Simulation summary

r²SCAN predicts that BeCu2SiSe4 (I-4) has a highest hole effective mass in any crystal direction of 0.854 m₀ and a separation ΔE between the top valence band and the next lower band at the hole band edge of 0.18 eV.
PBE predicts that Tl2YSbS4 (P2/m) has a highest hole effective mass in any crystal direction of 0.68 m₀, a hole DOS mass of 0.49 m₀, a separation ΔE between the top valence band and the next lower band at the hole band edge of 1.09 eV, a minimum energy spacing between the highest and second-highest valence bands near the band edge of 0.87 eV and a largest effective mass of either carrier type along any direction of 0.85 m₀.
r2SCAN+rVV10 predicts that CuIn2Se3I (P1) has a highest hole effective mass in any crystal direction of 4.71 m₀, a separation ΔE between the top valence band and the next lower band at the hole band edge of 0.09 eV, a closest approach in energy of the next band to the lowest conduction band in the vicinity of the CBM of 1.19 eV and a minimum energy spacing between the highest and second-highest valence bands near the band edge of 0.06 eV.
r²SCAN gives Cd3ZnGe4O12 (I41/a) (remark: or more) a highest hole effective mass in any crystal direction of 50 m₀.
r²SCAN gives normal spinel Mg2SnO4 (Fd-3m) a highest hole effective mass in any crystal direction of 2.37 m₀, a separation ΔE between the top valence band and the next lower band at the hole band edge of 0.00 eV, a closest approach in energy of the next band to the lowest conduction band in the vicinity of the CBM of 2.06 eV and a minimum energy spacing between the highest and second-highest valence bands near the band edge of 0.00 eV.
r2SCAN+rVV10 gives AgRbTe (P63/mmc) a highest hole effective mass in any crystal direction of 3.74 m₀, a separation ΔE between the top valence band and the next lower band at the hole band edge of 0.00 eV, a closest approach in energy of the next band to the lowest conduction band in the vicinity of the CBM of 0.50 eV, a minimum energy spacing between the highest and second-highest valence bands near the band edge of 0.00 eV, an energy of the lowest opposite-spin conduction state above the conduction band minimum of 0.00 eV and an energy separation between the VBM and the opposite-spin valence band edge of 0.00 eV.
r2SCAN+rVV10 predicts that HgMgCs2Br6 (Fm-3m) has a highest hole effective mass in any crystal direction of 1.95 m₀, a separation ΔE between the top valence band and the next lower band at the hole band edge of 0.00 eV, a closest approach in energy of the next band to the lowest conduction band in the vicinity of the CBM of 4.46 eV and a minimum energy spacing between the highest and second-highest valence bands near the band edge of 0.00 eV.
r2SCAN+rVV10 gives CrSeCl (Pmmn) (remark: or more) a highest hole effective mass in any crystal direction of 50 m₀.
r²SCAN gives Rb2InCrBr6 (P-1) a highest hole effective mass in any crystal direction of 0.75 m₀, a separation ΔE between the top valence band and the next lower band at the hole band edge of 0.62 eV, a closest approach in energy of the next band to the lowest conduction band in the vicinity of the CBM of 0.01 eV and a minimum energy spacing between the highest and second-highest valence bands near the band edge of 0.41 eV.
r2SCAN+rVV10 predicts that gamma′-GaSe has a highest hole effective mass in any crystal direction of 1.51 m₀, a separation ΔE between the top valence band and the next lower band at the hole band edge of 1.38 eV, a closest approach in energy of the next band to the lowest conduction band in the vicinity of the CBM of 1.23 eV, a minimum energy spacing between the highest and second-highest valence bands near the band edge of 1.30 eV and an average in-plane electron effective mass of 0.15 m₀. In the lab, GaSe (phase not stated) shows a hole mass of 0.5 m_e (density-of-states, approximate value, p-type, Hall constant).
r²SCAN predicts that AlHg2Li2P3 (Imm2) has a highest hole effective mass in any crystal direction of 1.96 m₀, a separation ΔE between the top valence band and the next lower band at the hole band edge of 0.18 eV, a closest approach in energy of the next band to the lowest conduction band in the vicinity of the CBM of 1.26 eV, a minimum energy spacing between the highest and second-highest valence bands near the band edge of 0.11 eV and an average effective mass of the heavier carrier of 0.29 m₀.
r²SCAN gives TlCl (Pm-3m) a highest hole effective mass in any crystal direction of 0.502 m₀, a separation ΔE between the top valence band and the next lower band at the hole band edge of 1.18 eV, an average effective mass of the heavier carrier of 0.50 m₀ and a heavier-to-lighter carrier mean effective mass ratio of 1.93. In the lab, it shows a hole mass of 0.98 m_e (along perpendicular to [100], polaron mass, X point, perpendicular to 100, cyclotron resonance).